| Compound | Symmetry | System | Method | Cell volume per atom [Å³/atom] |
|---|---|---|---|---|
| tetragonal Rh4AuMg3 | #141 | at 7.5 gigapascals | r2SCAN meta-GGA | 14.3 |